Simulation summary

r2SCAN run on In2NTi2 (space group #166), point defect N_{i}^0, 35-atom cell finished: maximum host-atom displacement Δr_max = 0.267 Å
HSE03 run on AtFPb, point defect Sb_{Pb} in a sheet, 1 in 8 (remark: doubtful) finished: IP = 5.3 eV
PBEsol run on Rh2Pt9Au (space group P4/mmm), Ag substituting for Rh, 1 in 4 finished: substitution energy E_sub = 0.1 eV
vdW-DF-cx run on Au2Ca (space group #74), point defect H_{i}^0, 24-atom cell, Ca-rich (remark: doubtful: it includes the strain energy of another functional's geometry) finished: defect formation energy = 0.2 eV
PBEsol run on As3Yb4 (space group #220), point defect Vac_{As}^0, 28-atom cell, As-rich finished: defect formation energy = 1.1 eV
r2SCAN run on AgCu6Ir (space group #123), point defect Mg_{Ag}, 1 in 4 finished: cell parameter a = 3.708 Å, c lattice constant = 7.325 Å, average distance from the dopant site to its 12 nearest neighbors = 2.629 Å, volume change per atom = 0.023 %
HSE06 run on AlO3Sr (space group #221) finished: DOS near EF (about ±0.4 eV) = 0.502 states/eV per atom, modulus of rigidity (Hill average) = 85.23 GPa, isotropic Young's modulus in the Voigt–Reuss–Hill (VRH) scheme = 218.6 GPa, elastic stiffness c11 = 278.7 GPa, elastic stiffness c12 = 111.8 GPa, elastic stiffness c44 = 86.45 GPa
r2SCAN run on Mo15Ta (space group #221), point defect W_{Mo} (site 2 of 4), 1 in 30 finished: cell parameter a = 6.319 Å, average distance from the dopant site to its 8 nearest neighbors = 2.734 Å, volume change per atom = 0.051 %
PBEsol run on CsPrS2(11-20) slab (space group #166), 8.4 Å film finished: theoretical Eg = 0.0 eV
HISS run on CoIn2(1 0 0) slab (space group #70), 6.4 Å film (remark: doubtful: it includes the strain energy of another functional's geometry) finished: specific surface energy = -0.4 J/m^2
N12 run on Cl6Cs2Pb (space group #164) (remark: doubtful) finished: direction-averaged hole mass mh (harmonic mean) = 3.940 mₑ
BLYP+D3 run on Al4AsNP2 (space group #25) finished: theoretical widest DOS gap near the Fermi level EF = 1.047 eV, theoretical energy of the lowest unoccupied state relative to the highest occupied state = 1.047 eV